Q: What does DFT-r2SCAN give for Mn4Ru4Rh4Si3Ge [P-43m, No. 215] (remark: doubtful: it includes the strain energy of another functional's geometry)?
A: The alloy formation enthalpy from the F-43m parent compounds MnRuRhGe and MnRuRhSi is 0.612 meV atom⁻¹.